Calculated properties

[r2SCAN meta-GGA] antiperovskite Mg3NBi: unit cell dimension a = 4.387 Å, ρ = 5.818 g/cm3, avg. NN distance r_NN = 2.375 Å, smallest first-neighbour distance of bismuth = 3.102 Å, longest Bi–X distance (X = first-shell neighbor) = 3.102 Å